First-principles data

When the reaction O-H* + HfCp(OMe)3 → O-Hf(OMe)3* + CpH (HfCp(OMe)3 = (cyclopentadienyl)trimethoxohafnium) on amorphous Ta2O5 with 4.7 OH per nm² (1.27 nm² cell) is calculated with ωB97M-V//r²SCAN+rVV10 (remark: r2SCAN+rVV10 missed its lab check on barriers; one patch of a glass that a learned potential made; the slab has a lower form), the transition-state energy relative to the separated reactants is -1.16 eV. We ran ωB97M-V//r²SCAN+rVV10 on the reaction NH3(g) → NH2* + H* (dissociative adsorption; NH2 goes to the Ga atom and H to the N atom) at two bonded surface atoms (bare Ga and bare N) on adsorbate-free Al₀.₂₅Ga₀.₇₅N(101̄0) (1.29 nm² cell) (remark: r2SCAN+rVV10 missed its lab check on barriers; one random arrangement of the alloy) and found that its transition-state energy relative to the separated reactants is -0.71 eV and its reverse activation energy is 1.48 eV. When the reaction [C2H3O2]* + Ru(tmm)(CO)3 → [C2H3O2]Ru(tmm)(CO)2* + CO (Ru(tmm)(CO)3 = tricarbonyl(trimethylenemethane)ruthenium) at a full inhibitor layer of acetic acid (bound by AcOH → C2H3O2* + H*; 3.2 per nm²), less one molecule per cell, on bare TiSi₂(001) in the C54 phase (1.57 nm² cell) is calculated with rev-vdW-DF2//r²SCAN+rVV10 (remark: not checked against measurements; an unconfirmed saddle; the slab has a lower form), the transition-state energy relative to the separated reactants is 0.56 eV. When the reaction MoCl5 → MoCl4* + Cl* at a full inhibitor layer of 3-hexyne (bound by hexyne + H* → C6H11*; 2.7 per nm²) on a-MoO₃ with 4.1 OH/nm² (Mo native oxide model) (1.46 nm² cell) is calculated with r²SCAN+rVV10 (remark: not checked against measurements; an unconfirmed saddle; may be too low, as electrons probably enter the slab's coarsely sampled conduction band; one patch of a glass that a learned potential made), the transition-state energy relative to the separated reactants is -0.95 eV and the E_TS(inhibited) − E_TS(uninhibited), each at its best site is -0.18 eV. We ran rev-vdW-DF2//r²SCAN+rVV10 on the reaction MoCl5 → MoCl4* + Cl* at a full inhibitor layer of dichlorodimethylsilane (bound by SiMe2Cl2 → SiC2H6* + 2 Cl*; 2.0 per nm²) on bare W(110) (1.48 nm² cell) (remark: not checked against measurements; an unconfirmed saddle; the inhibitors move aside, over an unknown barrier) and found that its transition-state energy relative to the separated reactants is -3.16 eV and its E_TS(inhibited) − E_TS(uninhibited), each at its best site is 2.97 eV. We ran r²SCAN+rVV10 on the reaction O-H* + AlMe3 → O-AlMe2* + CH4 (AlMe3 = trimethylaluminium) at a full inhibitor layer of (dimethylamino)trimethylsilane (bound by SiMe3(NMe2) + H* → SiC3H9* + C2H7N; 2.8 per nm²) on non-crystalline SiO₂ with 4.1 surface OH groups per square nanometer (1.45 nm² cell) (remark: not checked against measurements; one patch of a glass that a learned potential made; the slab has a lower form) and found that its transition-state energy relative to the separated reactants is 0.43 eV, its ΔE‡ (from the adsorbed state) is 0.99 eV, its E_TS(inhibited) − E_TS(uninhibited), each at its best site is 1.34 eV, its reaction energy to the adsorbed products, relative to the separated reactants is -1.63 eV and its overall energy change of reaction from isolated reactants to isolated products is -1.72 eV. We ran rev-vdW-DF2//r²SCAN+rVV10 on the reaction RuO3(OH)* + H2 → (RuO3(OH)·H2)* (with its H-H bond parted) on TiN(111), with a full layer of O in the places of the next N, and H on one O in three, carrying the product of O-H* + RuO4 → O* and (RuO4·H)* (0.93 nm² cell) (remark: not checked against measurements; other bonds change too; the path was followed in a higher electronic state; the reference surface relaxed to a lower form) and found that its transition-state energy relative to the separated reactants is 0.63 eV. We ran HSE06-D3(BJ)//r²SCAN+rVV10 on the reaction Mo(cht)(CO)3 → Mo(cht)(CO)2* + CO (Mo(cht)(CO)3 = tricarbonyl(cycloheptatriene)molybdenum) at a full inhibitor layer of butanal (bound by butanal → C4H8O*; 0.9 per nm²) on amorphous Si3N4 with 4.3 NH2 and 4.3 NH per nm² (1.16 nm² cell) (remark: not checked against measurements; an unconfirmed saddle; its edge-sharing tetrahedra may be unusually reactive; one patch of a glass that a learned potential made; the slab has a lower form) and found that its transition-state energy relative to the separated reactants is 0.46 eV, its ΔE‡ (from the adsorbed state) is 1.47 eV and its E_TS(inhibited) − E_TS(uninhibited), each at its best site is -0.03 eV. When the reaction Mo(C6H6)2 → C12H11Mo* + H* (by C-H scission) on Cu native-oxide surrogate, Cu₂O(100) with 5.6 bridging OH per square nanometer (1.43 nm² cell) is calculated with HSE06-D3(BJ)//r²SCAN+rVV10 (remark: r2SCAN+rVV10 missed its lab check on barriers; a lower path may exist; a structure isn't fully relaxed), the transition-state energy relative to the separated reactants is 0.98 eV. We ran rev-vdW-DF2//r²SCAN+rVV10 on the reaction [C4H7O]* + HfCp(NMe2)3 → NMe2* + [C4H7O]Hf(C5H5)(NMe2)2* (HfCp(NMe2)3 = (cyclopentadienyl)tris(dimethylamido)hafnium) at a full inhibitor layer of butanal (bound by butanal → C4H7O* + ½ H2; 3.8 per nm²), less one molecule per cell, on bare Ru(0001) slab (1.57 nm² cell) (remark: not checked against measurements; from a constrained structure, not a true saddle) and found that its transition-state energy relative to the separated reactants is 0.29 eV and its ΔE‡ (from the adsorbed state) is 1.03 eV. When the etch step (*Ge)GeCl3 + Cl(g) → *Ge• + GeCl4(g) (Cl• breaking the last Ge-Ge back bond; once the site has reacted with 2 Cl2) on 2×1-reconstructed Si₀.₅Ge₀.₅(100) surface, one Cl per dimer atom (at a site where one Ge atom starts bonded to Cl at 2.17, Cl at 2.17, Cl at 2.18, Ge at 2.57 Å, 1.22 nm² cell) is calculated with r²SCAN+rVV10 (remark: this method missed its lab check on barriers; a lower path may exist; includes the strain of a crowded layer; one random arrangement of the alloy; semilocal DFT tends to lower or remove radicals' barriers; without the halogen atom's spin-orbit coupling), the transition-state energy relative to the separated reactants is 0.03 eV. When the reaction O-H* + HfCp(OMe)3 → O-Hf(C5H5)(OMe)2* + MeOH (HfCp(OMe)3 = (cyclopentadienyl)trimethoxohafnium) on wurtzite CoO(0001) with 5.7 bridging OH per nm² (a model of cobalt's native oxide) (1.40 nm² cell) is calculated with rev-vdW-DF2//r²SCAN+rVV10 (remark: r2SCAN+rVV10 missed its lab check on barriers; this method nearly closes the oxide's gap), the transition-state energy relative to the separated reactants is -1.37 eV. When the reaction NH3(g) → NH2* + H* (dissociative adsorption) at two neighbouring atoms of a step's edge (bare Si and bare Si) on otherwise H-covered 4H-SiC(000-1) with bilayer steps (2.62 nm² cell) is calculated with HSE06-D3(BJ)//r²SCAN+rVV10 (remark: r2SCAN+rVV10 missed its lab check on barriers; a spin crossing wasn't calculated; a structure isn't fully relaxed; its electronic state is in doubt), the transition-state energy relative to the separated reactants is -1.28 eV. We ran rev-vdW-DF2 on r²SCAN+rVV10 geometries on the reaction Si-O + NH3 → Si-NH2 + H-O of one molecule with one Si-O bond in carbon-bridged OSG (SiCOH) with bridging CH₂:O = 1:3 (model Si₃₂C₁₆O₄₈H₃₂) (mean over 3 typical bonds) (remark: barely checked against measurements; the glass is a bond-switching model; probably about 0.2 eV too low, to judge by coupled cluster on molecules) and found that its ΔE‡ (relative to the separated gas molecule and glass) is 1.94 eV and its reaction barrier measured from the molecule's most stable state beside the bond is 2.04 eV. We ran HSE06-D3(BJ)//r²SCAN+rVV10 on the reaction Ru(EtCp)* + H2 → RuH* + EtCpH on amorphous Al2O3 with 7.2 OH per nm², carrying the product of O-H* + Ru(EtCp)2 → O-Ru(EtCp)* + EtCpH (1.11 nm² cell) (remark: not checked against measurements; a lower path may exist; a structure isn't fully relaxed; one patch of a glass that a learned potential made; the reference surface relaxed to a lower form; the slab has a lower form) and found that its transition-state energy relative to the separated reactants is 1.16 eV. We ran PBE0-D3(BJ) on r²SCAN+rVV10 geometries on the reaction Si-N + HF → Si-F + H-N of one molecule with one Si-N bond in amorphous hydrogenated silicon carbonitride (a-SiCN:H) containing 39 at.% hydrogen (Si₃₆N₂₂C₂₈H₅₄ model) (lowest found in a search over such bonds) (remark: barely checked against measurements; the glass is a bond-switching model; probably about 0.2 eV too low, to judge by coupled cluster on molecules; the molecule may have easier ways to react) and found that its ΔE‡ (relative to the separated gas molecule and glass) is -0.22 eV.